Relaxed structures from a DFT study of interstitial H near the interface of Si2N2O on Si(001)

They can include metastable forms and reference structures, such as a clean host or a free molecule. Learned potentials proposed many of the starting structures, and made any amorphous part.

A periodic cell (H9N50O25Si161, charge -1), relaxed in HSE06:
245
Lattice="11.5491 0 0 0 11.5491 0 -0.0578 0.2343 28.0609" pbc="T T T"
O 7.346 7.5 0.079
N 11.322 0.227 0.164
N 3.485 3.326 0.368
Si 6.536 11.505 0.672
Si 9.192 3.946 0.754
Si 1.371 0.327 0.897
Si 5.104 3.694 0.903
Si 5.891 7.629 0.857
Si 1.363 7.754 0.912
Si 9.698 0.122 0.989
Si 10.487 7.802 1.033
Si 2.055 4.011 1.138
H 7.77 4.097 1.431
Si 1.897 9.801 2.04
Si 5.832 1.825 2.108
Si 9.696 5.849 2.105
Si 5.972 9.649 2.094
Si 9.559 2.094 2.231
Si 5.638 5.697 2.172
Si 9.761 9.689 2.25
Si 1.678 2.078 2.419
Si 1.942 5.974 2.367
Si 7.693 5.832 3.429
Si 3.906 9.76 3.374
Si 3.822 1.912 3.475
Si 7.66 1.988 3.575
Si 11.51 5.804 3.622
Si 7.794 9.62 3.574
Si 0.096 9.754 3.62
Si 11.365 2.039 3.741
Si 3.864 5.931 3.664
Si 3.839 0.047 4.883
Si 7.705 0.041 4.906
Si 3.85 3.885 4.852
Si 7.688 3.946 4.871
Si 7.699 7.702 4.916
Si 0.007 7.78 4.935
Si 3.882 7.894 4.905
Si 11.526 0.083 5.016
Si 11.496 3.951 5.043
Si 5.763 3.94 6.232
Si 1.939 0.074 6.297
Si 5.768 0.062 6.254
Si 1.947 3.898 6.262
Si 9.553 3.943 6.322
Si 1.947 7.798 6.277
Si 5.783 7.81 6.296
Si 9.617 7.761 6.301
Si 9.586 11.598 6.331
Si 1.937 2.003 7.647
Si 5.771 2.016 7.599
Si 1.952 5.83 7.605
Si 5.745 5.843 7.626
Si 9.591 2.003 7.656
Si 9.597 5.844 7.682
Si 1.918 9.706 7.662
Si 5.769 9.728 7.663
Si 9.589 9.684 7.686
Si -0.009 2.006 8.987
Si 3.86 2.029 8.99
Si 7.666 2.011 9.006
Si 0.021 5.803 8.974
Si 3.834 5.821 9.008
Si 7.658 5.837 9.02
Si -0.007 9.696 9.019
Si 3.843 9.723 9.026
Si 7.667 9.726 9.052
Si 0.013 7.725 10.316
Si 3.834 7.758 10.328
Si -0.008 0.101 10.358
Si 3.847 0.135 10.367
Si 7.667 0.125 10.403
Si 0.003 3.903 10.392
Si 3.826 3.91 10.413
Si 7.669 3.906 10.407
Si 7.651 7.768 10.353
Si 9.621 7.731 11.629
Si 9.622 0.111 11.721
Si 1.92 0.171 11.719
Si 5.727 7.731 11.704
Si 1.924 7.761 11.689
Si 5.736 0.135 11.772
Si 1.901 3.902 11.811
Si 5.741 3.886 11.788
Si 9.62 3.897 11.757
Si 1.911 9.746 12.947
Si 9.632 9.659 12.941
Si 5.7 9.682 12.984
Si 5.751 5.822 13.11
Si 1.926 5.876 13.111
Si 9.58 5.864 13.053
Si 9.662 1.985 13.173
Si 1.893 2 13.259
Si 5.725 2.016 13.253
Si 7.674 9.548 14.199
Si 3.776 9.701 14.335
Si 0.005 9.83 14.275
Si 11.496 5.997 14.385
Si 7.738 1.945 14.524
Si 3.855 5.806 14.504
Si 7.68 5.784 14.462
Si -0.029 2.042 14.688
Si 3.792 1.988 14.705
Si 7.659 11.371 15.589
Si 3.775 7.808 15.717
Si 7.601 7.757 15.726
Si -0.021 8.003 15.665
Si -0.001 4.195 15.845
Si 7.817 3.898 15.896
Si 3.797 11.441 15.907
Si 11.44 11.494 15.94
Si 3.807 4.007 16.078
Si 9.554 8.231 16.908
Si 5.847 10.69 16.893
Si 1.851 7.867 17.083
Si 5.653 8.176 17.054
Si 5.895 3.669 17.225
Si 9.364 11.122 17.163
Si 9.729 4.433 17.308
Si 1.797 4.646 17.323
Si 1.83 11.104 17.262
O 9.284 1.003 18.004
N 1.685 6.305 18.025
N 1.905 9.445 17.979
N 9.101 9.596 18.046
N 6.083 2.193 18.254
H 10.051 3.361 18.27
O 5.326 7.254 18.413
O 1.498 3.495 18.473
Si 9.77 6.592 18.461
N 1.937 0.658 18.606
N 6.306 4.687 18.62
Si 6.151 0.497 18.725
N 8.262 7.167 19.083
Si 1.73 2.207 19.419
Si 5.501 5.973 19.418
Si 8.845 1.456 19.487
Si 6.641 3.257 19.5
Si 8.302 8.86 19.474
N 11.02 7.04 19.642
N 4.854 11.213 19.599
Si 3.313 0.341 19.716
Si 1.116 6.551 19.682
Si 1.656 9.45 19.684
N 7.489 0.484 19.874
H 7.901 6.687 19.901
O 6.819 9.399 19.928
N 3.372 2.051 19.962
N 8.242 3.015 19.957
N 4.111 5.13 19.993
O 0.079 9.646 20.023
N 2.105 7.906 20.335
O 10.122 1.169 20.438
N 2.518 10.622 20.607
Si 4.12 3.411 20.661
Si 10.846 8.396 20.719
O 5.71 3.115 20.836
N 1.347 5.301 20.771
O 6.265 6.482 20.819
Si 5.514 10.02 20.751
N 0.808 2.487 20.928
N 9.23 8.797 20.935
Si 2.999 5.471 21.238
N 4.726 8.597 21.425
Si 7.484 0.343 21.593
Si 10.844 2.066 21.586
Si 8.432 3.26 21.674
O 10.041 3.491 21.767
Si 1.348 3.891 21.792
Si 3.075 8.135 21.803
N 3.065 3.879 21.876
N 6.014 11.149 21.989
H 7.695 4.438 22.109
Si 5.902 7.455 22.101
O -0.033 8.188 22.184
Si 2.409 10.778 22.284
N 8.703 10.981 22.33
N 8.035 1.771 22.48
N 3.057 6.584 22.504
Si 8.683 9.299 22.477
O 3.597 0.192 22.699
N 7.168 8.474 22.735
O 1.072 11.438 22.842
N 2.585 9.257 22.987
Si 5.108 0.336 23.221
N 10.743 1.421 23.202
Si 9.131 0.717 23.405
N 5.132 2.044 23.391
N 0.797 4.262 23.413
H 6.007 2.542 23.466
N 5.37 6.402 23.454
H 6.796 8.796 23.627
Si 11.085 8.069 23.746
Si 0.798 1.096 23.895
O 7.933 6.033 23.869
N 10.513 6.501 23.934
N 9.731 9.136 23.904
N 2.16 2.156 23.971
Si 3.765 5.977 23.987
Si 3.827 2.614 24.312
Si 11.303 5.097 24.392
N 3.462 4.328 24.454
Si 6.507 5.953 24.599
Si 2.174 9.341 24.646
Si 1.847 3.722 24.72
Si 9.2 5.926 24.825
N 0.868 8.19 24.841
N 5.357 11.342 24.81
H 1.733 10.673 24.933
N 8.514 11.573 24.895
N 9.878 4.347 24.987
H 5.125 10.405 25.108
O 6.453 4.441 25.16
Si 9.193 10.042 25.274
O 0.544 0.689 25.442
N 3.207 6.806 25.393
N 0.724 5.464 25.818
O 6.433 7.083 25.773
O 3.423 9.304 25.752
Si 1.512 6.952 25.864
N 4.091 2.066 25.97
Si 5.383 0.96 26.066
N 6.827 1.925 26.098
O 8.058 9.184 26.072
O 8.919 6.697 26.226
N 9.784 1.743 26.312
O 10.387 10.492 26.285
Si 8.245 0.995 26.364
N 1.587 3.207 26.368
Si 9.748 3.45 26.444
Si 10.957 0.481 26.543
Si 6.821 3.598 26.527
Si 7.695 7.701 26.588
Si 3.531 7.946 26.656
Si 2.916 2.426 27.161
N 8.315 3.885 27.226
Si 0.71 4.38 27.286
N 1.973 7.645 27.386
O 5.731 4.181 27.528
O 5.436 11.659 27.463
N 10.686 4.042 27.716
O 4.698 8.018 27.733
H 10.022 8.162 27.68
O 2.406 0.997 27.804
N 8.133 0.31 28.003

A periodic cell (H9N50O25Si161, charge -1), relaxed in HSE06:
245
Lattice="11.5491 0 0 0 11.5491 0 -0.0578 0.2343 28.0609" pbc="T T T"
O 7.33 7.488 0.064
N 11.323 0.243 0.178
N 3.404 3.277 0.394
Si 6.526 11.499 0.681
Si 5.877 7.627 0.849
Si 1.385 0.285 0.903
Si 5.011 3.668 0.887
Si 1.358 7.695 0.919
Si 9.704 0.122 1.001
Si 10.488 7.772 1.058
Si 1.881 3.932 1.207
Si 10.729 3.937 1.348
Si 1.895 9.752 2.04
Si 5.844 1.828 2.1
Si 5.97 9.638 2.099
Si 5.592 5.683 2.155
Si 9.719 5.864 2.225
Si 9.671 2.054 2.315
Si 9.775 9.678 2.263
Si 1.881 5.917 2.393
Si 1.749 1.981 2.478
Si 7.657 5.81 3.442
Si 3.907 9.737 3.382
Si 3.877 1.867 3.513
Si 7.69 2.02 3.557
Si 7.801 9.615 3.573
Si 0.11 9.736 3.646
Si 3.832 5.91 3.661
Si 11.52 5.868 3.739
Si 11.448 1.954 3.835
Si 7.738 0.049 4.891
Si 3.861 3.865 4.859
Si 7.694 3.942 4.9
Si 7.697 7.697 4.918
Si 3.886 7.872 4.912
Si 3.883 11.56 4.912
Si 0.025 7.815 5.033
Si 11.521 3.934 5.053
Si 0.031 11.571 5.097
Si 5.765 3.929 6.248
Si 1.965 3.886 6.279
Si 9.576 3.929 6.332
Si 1.98 7.806 6.327
Si 5.788 7.799 6.306
Si 9.606 7.762 6.332
Si 1.996 11.59 6.345
Si 5.81 11.595 6.267
Si 9.602 11.581 6.348
Si 5.784 2.003 7.61
Si 1.969 5.819 7.622
Si 5.757 5.833 7.637
Si 1.957 1.992 7.663
Si 9.601 1.991 7.666
Si 9.607 5.832 7.693
Si 1.962 9.695 7.718
Si 5.795 9.715 7.679
Si 9.579 9.678 7.715
Si 0.003 1.997 8.994
Si 3.876 2.02 9.005
Si 7.677 2.003 9.016
Si 0.033 5.797 8.982
Si 3.849 5.812 9.023
Si 7.669 5.826 9.03
Si 0.003 9.689 9.028
Si 3.881 9.717 9.065
Si 7.673 9.718 9.084
Si 0.022 7.717 10.323
Si 3.854 7.745 10.348
Si -0.002 0.094 10.366
Si 3.864 0.134 10.389
Si 7.67 0.123 10.42
Si 0.012 3.895 10.397
Si 3.838 3.902 10.425
Si 7.676 3.897 10.417
Si 7.661 7.754 10.368
Si 9.631 7.723 11.637
Si 9.629 0.107 11.729
Si 1.926 0.167 11.726
Si 5.742 7.718 11.722
Si 1.933 7.756 11.693
Si 5.746 0.137 11.793
Si 1.908 3.897 11.816
Si 5.751 3.88 11.8
Si 9.628 3.89 11.762
Si 1.914 9.741 12.95
Si 9.635 9.653 12.942
Si 5.706 9.676 12.989
Si 5.76 5.813 13.123
Si 1.93 5.871 13.114
Si 9.585 5.856 13.058
Si 9.667 1.981 13.179
Si 1.896 1.997 13.264
Si 5.731 2.016 13.269
Si 7.678 9.542 14.2
Si 3.779 9.698 14.334
Si 0.006 9.828 14.274
Si 11.499 5.995 14.387
Si 7.745 1.943 14.531
Si 3.857 5.804 14.505
Si 7.689 5.777 14.47
Si -0.028 2.042 14.692
Si 3.792 1.987 14.71
Si 7.66 11.366 15.587
Si 3.773 7.807 15.715
Si 7.602 7.754 15.727
Si -0.026 8.003 15.663
Si -0.005 4.195 15.846
Si 7.822 3.893 15.904
Si 3.796 11.439 15.904
Si 11.436 11.492 15.937
Si 3.802 4.009 16.076
Si 9.551 8.231 16.909
Si 5.845 10.687 16.887
Si 5.651 8.176 17.048
Si 1.847 7.87 17.076
Si 5.888 3.669 17.215
Si 9.359 11.119 17.16
Si 9.73 4.432 17.317
Si 1.793 4.651 17.317
Si 1.825 11.101 17.251
O 9.272 1.002 17.997
N 1.675 6.311 18.018
N 1.897 9.445 17.973
N 9.095 9.596 18.047
N 6.067 2.192 18.246
H 10.061 3.364 18.281
O 5.319 7.257 18.407
O 1.494 3.495 18.46
Si 9.759 6.595 18.462
N 1.926 0.653 18.595
N 6.295 4.688 18.613
Si 6.138 0.496 18.716
N 8.253 7.17 19.089
Si 1.719 2.203 19.4
Si 5.491 5.975 19.409
Si 8.828 1.453 19.478
Si 6.625 3.256 19.49
Si 8.292 8.864 19.475
N 11.008 7.051 19.641
N 4.84 11.212 19.587
Si 3.3 0.341 19.707
Si 1.102 6.561 19.671
Si 1.642 9.455 19.676
N 7.473 0.482 19.869
N 3.36 2.05 19.948
N 8.227 3.013 19.941
H 7.891 6.691 19.906
O 6.806 9.397 19.929
N 4.1 5.134 19.982
O 0.067 9.655 20.019
N 2.089 7.913 20.33
O 10.1 1.164 20.433
Si 4.105 3.413 20.644
N 2.503 10.625 20.602
N 1.332 5.303 20.747
Si 10.834 8.408 20.718
Si 5.497 10.025 20.741
O 5.695 3.115 20.827
O 6.252 6.488 20.808
N 0.787 2.483 20.898
N 9.219 8.815 20.937
Si 2.981 5.472 21.221
N 4.711 8.605 21.418
Si 7.465 0.349 21.589
Si 10.827 2.072 21.568
Si 8.415 3.267 21.655
O 10.023 3.498 21.746
Si 1.328 3.887 21.755
Si 3.059 8.139 21.798
N 3.043 3.878 21.851
N 5.997 11.149 21.981
H 7.677 4.447 22.08
Si 5.89 7.466 22.086
O 11.497 8.199 22.186
Si 2.385 10.78 22.278
N 8.676 10.991 22.345
N 8.015 1.783 22.47
N 3.031 6.585 22.49
Si 8.671 9.308 22.482
N 7.17 8.456 22.741
O 3.576 11.735 22.697
O 1.045 11.436 22.837
N 2.567 9.26 22.987
Si 5.088 0.327 23.214
N 10.724 1.435 23.185
Si 9.116 0.738 23.4
N 5.113 2.034 23.384
H 5.985 2.539 23.431
N 0.761 4.24 23.365
N 5.35 6.428 23.43
H 6.809 8.748 23.648
Si 11.06 8.074 23.747
Si 0.775 1.105 23.881
N 2.147 2.149 23.943
O 7.908 5.943 23.902
N 10.483 6.501 23.92
N 9.717 9.153 23.916
Si 3.75 5.982 23.965
Si 3.81 2.612 24.303
Si 11.284 5.09 24.347
N 3.438 4.33 24.417
Si 6.459 5.938 24.578
Si 2.147 9.356 24.645
Si 1.828 3.726 24.671
Si 9.19 5.917 24.842
N 0.846 8.2 24.839
N 5.339 11.321 24.8
H 1.7 10.689 24.928
N 8.529 11.619 24.913
N 9.894 4.356 25.027
O 6.234 4.418 25.08
H 5.102 10.383 25.09
Si 9.18 10.07 25.285
O 0.48 0.719 25.427
N 3.213 6.827 25.369
N 0.78 5.449 25.718
Si 1.52 6.958 25.83
O 6.43 7.057 25.766
O 3.381 9.322 25.767
N 4.084 2.06 25.964
Si 5.359 0.932 26.059
N 6.792 1.916 26.08
O 8.024 9.207 26.06
O 8.926 6.741 26.214
N 1.602 3.183 26.313
O 10.354 10.527 26.319
Si 8.227 1.023 26.388
N 9.744 1.813 26.408
Si 6.661 3.589 26.427
Si 9.69 3.523 26.522
Si 10.927 0.525 26.564
Si 7.679 7.716 26.571
Si 3.515 7.951 26.652
N 8.159 3.995 27.058
Si 2.897 2.406 27.158
Si 0.818 4.415 27.189
N 1.96 7.613 27.376
O 5.665 4.18 27.522
O 5.432 11.647 27.463
N 10.759 4.147 27.655
O 4.689 8.032 27.722
H 9.992 8.117 27.715
O 2.38 0.965 27.777
H 8.169 4.645 27.83
N 8.122 0.326 28.023

A periodic cell (H17N100O50Si322, charge +1), relaxed in HSE06:
489
Lattice="11.5491 11.5491 0 -11.5491 11.5491 0 -0.0578 0.2343 28.0609" pbc="T T T"
N -0.164 0.225 0.141
O -4.2 7.489 0.094
O 7.328 7.556 0.097
N -0.209 11.793 0.176
N 3.555 14.861 0.393
N -7.99 14.983 0.444
Si -2.011 3.913 0.731
Si -4.983 11.458 0.675
Si 6.576 11.507 0.68
Si -5.661 7.642 0.856
Si 5.879 7.678 0.877
Si 1.356 7.766 0.921
Si -10.114 11.883 0.891
Si 1.397 11.893 0.896
Si 1.393 19.319 0.921
Si -1.072 7.815 1.024
Si -1.83 11.678 0.993
Si 9.753 11.652 0.973
Si 5.145 15.244 0.957
Si -6.362 15.287 0.969
Si -1.788 15.456 0.97
Si -1.031 19.356 1.038
Si 2.101 4.067 1.196
Si 2.139 15.571 1.17
Si 1.911 9.813 2.038
Si -1.899 5.868 2.103
Si -5.563 9.639 2.122
Si 5.976 9.677 2.114
Si -9.619 9.811 2.052
Si -5.702 13.353 2.104
Si 5.858 13.36 2.135
Si 5.659 5.747 2.202
Si 5.613 17.271 2.198
Si -1.802 17.447 2.21
Si -1.976 2.06 2.251
Si -1.779 9.697 2.262
Si -1.755 21.237 2.261
Si 1.706 2.089 2.418
Si 1.931 6.016 2.406
Si -1.916 13.572 2.375
Si 1.715 13.631 2.431
Si 1.971 17.54 2.386
Si -7.624 9.762 3.394
Si 3.912 9.768 3.387
Si -3.881 5.817 3.458
Si -7.705 13.467 3.488
Si 3.845 13.461 3.499
Si -3.843 17.371 3.479
Si -0.06 5.786 3.63
Si -3.739 9.616 3.589
Si 7.815 9.626 3.572
Si 0.112 9.751 3.623
Si -3.889 13.53 3.605
Si 7.673 13.538 3.602
Si 0.126 21.305 3.631
Si 3.868 5.93 3.691
Si 0.02 17.359 3.692
Si 3.867 17.487 3.712
Si -0.153 2.045 3.751
Si -0.097 13.557 3.831
Si -3.85 3.939 4.905
Si -3.838 7.703 4.928
Si 0.001 7.776 4.933
Si -7.653 7.905 4.935
Si 3.896 7.9 4.917
Si -7.694 11.6 4.896
Si -3.829 11.578 4.928
Si 3.854 11.594 4.903
Si 7.73 11.582 4.92
Si -7.688 15.432 4.87
Si 3.863 15.43 4.878
Si -3.853 15.482 4.911
Si -3.831 19.266 4.928
Si -0.007 0.081 5.024
Si 0.04 19.346 4.971
Si -0.046 3.947 5.062
Si 0.016 11.593 5.067
Si -0.023 15.494 5.092
Si -1.983 3.938 6.346
Si 1.956 3.896 6.276
Si -5.752 7.806 6.313
Si -1.924 7.754 6.315
Si 1.95 7.785 6.275
Si 5.796 7.808 6.305
Si -9.596 11.626 6.306
Si -5.77 11.611 6.269
Si -1.945 11.592 6.349
Si 1.971 11.605 6.335
Si 5.786 11.61 6.262
Si 9.607 11.597 6.343
Si 1.972 15.443 6.301
Si -5.783 15.487 6.257
Si -1.98 15.483 6.349
Si 5.771 15.485 6.256
Si -1.914 19.309 6.315
Si 1.97 19.353 6.311
Si -5.793 5.841 7.644
Si 1.958 5.828 7.615
Si 5.753 5.845 7.64
Si -5.771 13.56 7.617
Si 5.781 13.558 7.616
Si 1.967 17.38 7.631
Si -1.949 1.997 7.673
Si -1.943 5.842 7.699
Si -9.619 9.714 7.68
Si -5.767 9.726 7.677
Si -1.956 9.677 7.701
Si 1.931 9.684 7.678
Si 5.784 9.726 7.672
Si 9.599 9.682 7.699
Si -9.605 13.55 7.659
Si -1.947 13.543 7.676
Si 1.95 13.542 7.673
Si -1.944 17.392 7.697
Si -0.001 2.002 8.999
Si -3.882 5.834 9.033
Si 0.029 5.8 8.986
Si 3.84 5.819 9.016
Si -7.695 9.722 9.038
Si 0 9.688 9.027
Si 3.856 9.71 9.035
Si 0 13.549 9.004
Si -7.684 13.573 9.001
Si -3.876 13.554 9.019
Si 3.872 13.57 9.007
Si 7.674 13.555 9.018
Si 0.029 17.348 8.987
Si -3.884 17.383 9.03
Si 3.848 17.368 9.027
Si 0.002 21.244 9.029
Si -3.875 9.723 9.066
Si 7.676 9.723 9.061
Si 0.016 7.72 10.325
Si 3.84 7.751 10.338
Si 0.019 19.271 10.323
Si 3.841 19.306 10.341
Si 0.006 3.899 10.4
Si -3.895 7.765 10.364
Si 7.655 7.764 10.36
Si -11.554 11.646 10.368
Si -0.005 11.641 10.367
Si -7.696 11.68 10.378
Si -3.878 11.669 10.415
Si 3.852 11.673 10.375
Si 7.67 11.669 10.412
Si 0.006 15.447 10.402
Si -7.721 15.456 10.418
Si -3.878 15.451 10.414
Si 3.832 15.453 10.425
Si 7.672 15.451 10.415
Si -1.927 7.729 11.636
Si -1.925 19.273 11.63
Si -5.817 7.727 11.715
Si 5.731 7.725 11.71
Si 1.927 7.759 11.693
Si -9.627 11.712 11.724
Si -1.924 11.652 11.728
Si 1.922 11.713 11.724
Si 9.623 11.654 11.726
Si 1.928 19.305 11.694
Si -1.929 3.893 11.762
Si 1.903 3.898 11.814
Si -5.809 11.677 11.782
Si 5.739 11.678 11.778
Si -5.807 15.43 11.791
Si -1.929 15.438 11.761
Si 1.904 15.446 11.816
Si 5.745 15.431 11.795
Si -1.92 9.654 12.949
Si -1.922 21.199 12.938
Si -9.638 9.739 12.951
Si -5.846 9.675 12.994
Si 1.906 9.742 12.952
Si 5.696 9.676 12.987
Si -1.976 5.861 13.054
Si 1.922 5.872 13.111
Si -5.8 17.365 13.111
Si -1.969 17.405 13.051
Si 1.926 17.418 13.113
Si 5.75 17.366 13.117
Si -1.894 1.981 13.173
Si -1.888 13.527 13.176
Si -9.659 13.543 13.259
Si 1.891 13.543 13.261
Si -5.825 13.559 13.256
Si 5.723 13.56 13.255
Si -3.875 9.54 14.21
Si 7.67 9.54 14.194
Si -7.774 9.689 14.337
Si 3.77 9.701 14.334
Si 0.001 9.829 14.28
Si -0.002 21.363 14.267
Si -0.059 5.999 14.379
Si -0.055 17.532 14.381
Si -3.872 5.779 14.467
Si 3.849 5.803 14.5
Si -3.814 13.483 14.521
Si 7.732 13.49 14.523
Si -3.871 17.328 14.455
Si 3.852 17.347 14.505
Si -0.037 2.036 14.68
Si -7.762 13.524 14.702
Si 3.789 13.533 14.704
Si -0.033 13.585 14.688
Si -3.894 11.365 15.596
Si 7.65 11.364 15.579
Si -3.949 7.748 15.736
Si 3.769 7.806 15.709
Si -0.031 8.001 15.665
Si -3.952 19.299 15.719
Si 3.771 19.346 15.719
Si -0.031 19.536 15.655
Si -0.024 4.193 15.828
Si -0.003 15.732 15.844
Si -3.746 3.89 15.898
Si -7.76 11.43 15.907
Si 3.787 11.442 15.907
Si -0.115 11.494 15.944
Si -3.734 15.44 15.881
Si -0.129 23.033 15.92
Si 3.794 3.998 16.066
Si 3.797 15.549 16.078
Si -1.999 8.224 16.92
Si -5.71 10.68 16.894
Si 5.836 10.69 16.881
Si -2.004 19.772 16.9
Si 5.647 8.183 17.037
Si 1.846 7.872 17.07
Si -5.903 8.168 17.058
Si 9.35 11.115 17.149
Si 1.838 19.392 17.07
Si -9.749 11.076 17.229
Si -2.188 11.118 17.167
Si -5.661 15.215 17.193
Si 5.879 15.22 17.222
Si -1.834 4.426 17.308
Si 1.774 4.642 17.289
Si 1.821 11.111 17.265
Si -1.829 15.971 17.299
Si 1.79 16.178 17.326
N 1.677 6.298 18.013
N 1.9 9.447 17.979
N 9.089 9.589 18.038
O -2.271 12.541 18.022
O 9.266 12.552 17.984
N 1.676 17.837 18.026
N 1.874 20.974 17.962
N -2.454 9.593 18.055
N -5.459 13.743 18.237
H -1.499 3.356 18.27
N 6.062 13.743 18.256
H -1.511 14.902 18.265
O -6.235 7.259 18.426
O 5.308 7.264 18.406
Si -1.796 18.128 18.447
O 1.444 3.498 18.451
Si -1.794 6.581 18.468
O 1.487 15.043 18.493
N -9.655 12.189 18.572
N 1.922 12.204 18.625
N -5.258 16.239 18.601
N 6.284 16.237 18.623
Si -5.401 12.044 18.72
Si 6.136 12.046 18.71
N -3.293 7.168 19.101
N -3.302 18.704 19.087
Si 1.683 2.189 19.355
Si 5.504 5.985 19.391
Si 1.715 13.757 19.44
Si 5.482 17.522 19.424
Si -3.252 8.863 19.484
Si 8.294 8.853 19.464
Si -2.71 12.994 19.499
Si 8.824 13.004 19.462
Si -4.884 14.811 19.465
Si 6.616 14.807 19.501
N -6.708 11.226 19.603
N 4.843 11.215 19.592
N -0.544 18.571 19.629
Si 1.113 6.548 19.656
N -0.535 7.009 19.665
Si 1.651 9.448 19.679
Si -8.263 11.874 19.665
Si 3.302 11.89 19.721
Si 1.102 18.087 19.677
Si 1.631 20.975 19.662
H -3.663 6.687 19.914
O 6.811 9.386 19.936
N -4.081 12.044 19.892
N 7.478 12.025 19.861
N -8.208 13.608 19.864
N 8.223 14.56 19.948
H -3.632 18.231 19.922
N 4.081 5.131 19.961
O -4.731 9.414 19.951
O 0.078 9.627 20.036
N 3.353 13.595 19.992
N -3.301 14.566 19.96
N 4.091 16.681 20.007
O 0.066 21.17 20.046
N 2.103 7.892 20.324
N 2.098 19.444 20.332
O 10.105 12.708 20.412
O -1.443 12.715 20.464
Si -7.424 14.967 20.46
N -9.061 10.615 20.561
N 2.521 10.607 20.62
N 1.386 5.265 20.742
Si -0.709 8.38 20.729
Si 5.504 10.029 20.734
Si 4.099 14.965 20.676
Si -0.719 19.911 20.718
O -5.299 6.479 20.827
O 6.218 6.469 20.819
Si -6.046 10.03 20.758
O -5.866 14.676 20.777
O 5.693 14.67 20.843
N 1.322 16.864 20.802
N 0.795 2.473 20.906
N -2.32 8.8 20.948
N -2.329 20.339 20.928
N 0.788 14.048 20.952
Si 3.009 5.477 21.234
Si 2.981 17.029 21.25
N -6.827 8.603 21.431
N 4.72 8.61 21.423
Si -0.731 2.049 21.559
Si -4.093 11.899 21.611
Si 7.483 11.883 21.575
Si -0.72 13.619 21.603
Si -3.125 3.26 21.657
O -1.507 3.49 21.742
Si -3.13 14.813 21.677
N 3.097 3.791 21.839
Si 1.255 3.898 21.754
Si 3.068 8.155 21.781
O -1.525 15.044 21.802
Si 1.318 15.457 21.815
Si 3.072 19.689 21.794
N 3.037 15.437 21.888
N 6.018 11.137 21.982
N -5.575 11.172 22.011
H -3.849 4.438 22.113
Si -5.651 7.456 22.104
Si 5.899 7.475 22.09
H -3.888 15.986 22.089
O -0.037 8.155 22.192
Si -9.175 10.79 22.228
O -0.068 19.652 22.187
Si 2.408 10.773 22.296
N 8.695 10.973 22.331
N -2.876 10.986 22.353
N 3.046 6.589 22.479
Si -2.874 9.302 22.486
Si 8.686 9.289 22.47
N -3.54 13.331 22.496
N 8.034 13.316 22.465
N 3.064 18.147 22.516
O -8.022 11.843 22.552
N -4.391 8.483 22.742
N 7.199 8.419 22.752
O -10.504 11.439 22.822
O 3.61 11.694 22.759
O 1.075 11.444 22.851
N 2.559 9.241 22.993
N -8.968 9.292 22.966
N -0.825 1.426 23.184
Si 5.134 11.868 23.227
Si -6.541 11.962 23.165
N -0.815 12.968 23.216
N -6.5 13.679 23.266
H -5.625 14.182 23.272
Si -7.965 14.505 23.334
N 0.81 4.241 23.405
Si -2.432 12.277 23.415
Si 9.118 12.263 23.395
N 5.156 13.579 23.379
H 6.032 14.081 23.395
N -6.163 6.394 23.47
N 5.352 6.468 23.459
N 0.771 15.811 23.475
H -4.777 8.819 23.623
H 6.873 8.66 23.686
Si 0.779 1.113 23.846
Si -0.468 8.06 23.752
Si -0.493 19.561 23.75
O -3.594 6.052 23.87
N -1.814 9.136 23.915
Si 0.802 12.655 23.897
N -9.391 13.73 23.906
N -1.816 20.67 23.899
Si 3.749 6.056 23.972
N -1.018 6.484 23.966
N 2.194 13.689 23.964
O -3.682 17.39 23.995
Si 3.779 17.529 23.992
N -1.093 18.003 24.001
N 3.435 4.382 24.318
Si 3.869 14.158 24.305
Si -0.235 5.068 24.386
N 3.498 15.871 24.433
Si -0.272 16.619 24.502
Si -5.015 5.984 24.619
Si -5.137 17.481 24.639
Si 2.141 20.889 24.619
Si 2.148 9.343 24.653
Si 1.894 15.243 24.685
Si 1.91 3.712 24.782
Si -2.342 5.927 24.842
N -6.408 11.405 24.766
N 5.439 11.366 24.821
N 0.865 19.71 24.815
N 0.866 8.166 24.851
H -9.885 10.654 24.935
H 1.666 10.659 24.946
N -3.031 11.588 24.918
N 8.535 11.58 24.902
Si -2.389 17.435 24.922
N -1.665 4.342 25.022
H -6.646 10.45 25.004
H 5.299 10.416 25.129
O -5.479 15.972 25.119
N -1.692 15.892 25.183
Si 9.21 10.039 25.263
Si -2.332 10.059 25.287
O 6.566 16.047 25.264
N 3.222 6.804 25.417
O -10.967 12.315 25.418
N 3.212 18.341 25.411
O 0.545 12.306 25.459
O -8.139 9.304 25.71
N 0.798 5.402 25.788
O -5.099 7.147 25.759
O 6.406 7.062 25.813
O 3.392 9.314 25.764
Si 1.521 6.939 25.865
N 0.687 17.063 25.904
Si 1.517 18.518 25.879
N -4.728 13.451 26.045
N 4.153 13.629 25.968
O -3.439 9.199 26.119
O 8.064 9.184 26.062
Si -6.151 12.411 26.098
Si 5.45 12.539 26.07
N 6.896 13.519 26.146
Si -5.729 14.837 26.242
O -1.118 22.048 26.249
O -2.634 6.679 26.251
O -1.128 10.524 26.279
N 9.821 13.289 26.326
N -7.128 13.816 26.312
O -2.669 18.247 26.291
N 1.74 3.2 26.414
Si 8.283 12.537 26.375
Si -3.304 12.574 26.371
N -1.781 13.327 26.374
N 1.696 14.8 26.351
Si -1.764 3.43 26.455
Si 11.005 12.03 26.522
Si -3.839 7.719 26.604
Si -0.588 12.068 26.558
Si -1.815 15.012 26.645
Si 6.907 15.182 26.619
Si -3.881 19.267 26.608
Si 3.541 19.512 26.643
Si 3.516 7.967 26.676
Si 2.983 13.983 27.163
Si 0.849 4.383 27.287
Si -8.503 14.031 27.28
Si 0.868 15.958 27.288
N -3.141 3.883 27.381
N 1.961 7.62 27.397
O -6.023 11.481 27.424
N 1.986 19.233 27.388
O 5.49 11.68 27.462
O -5.637 15.731 27.591
O 5.832 15.779 27.621
N -0.724 3.991 27.688
O -6.842 8.05 27.724
H -1.527 8.174 27.67
H -1.517 19.673 27.69
O 4.676 8.044 27.76
O -9.028 12.573 27.832
O 2.427 12.568 27.799
N -3.002 15.501 27.762
N -0.634 15.46 27.805
H -3.997 15.606 27.803
N 8.179 11.844 28.007
N -3.402 11.885 28.018
